DFT results

At the DFT-PBEsol level, an atomically thin sheet of HfZrSn2Se8 (-1.2% uniaxial strain in its plane, at right angles to a shortest lattice vector) (remark: without LO-TO splitting) shows a highest optical phonon frequency at Γ of 242 cm-1.
According to DFT-PBE, V3MnCP2 in P-62m has a lattice constant a of 9.439 Å and a length of lattice vector c of 3.168 Å.
At the PET-OMat-S (machine-learned potential) level, TaVSi4 in P6222 (remark: without LO-TO splitting) shows a highest optical phonon frequency at Γ of 425 cm-1.
At the revPBE+D3(BJ) level, Zn3SSeTe in No. 8 (-1.6% uniaxial strain along [010]) shows a calculated minimum direct energy gap of 1.266 eV.
According to revPBE, an atomically thin sheet of NiO has a work function of 4.5 eV.
At the PBE+D3(BJ) level, ordered AlAs0.5Sb0.5 in No. 160 shows a hole conductivity effective mass (directional harmonic mean) of 0.202 m_e.
According to PBE0@PBE, Li8SnO6 in R-3 has a calculated band gap of 6.5 eV.
According to DFT-PBE, HfZr4S10 in I4/m has a formation energy of -1.3 eV/atom.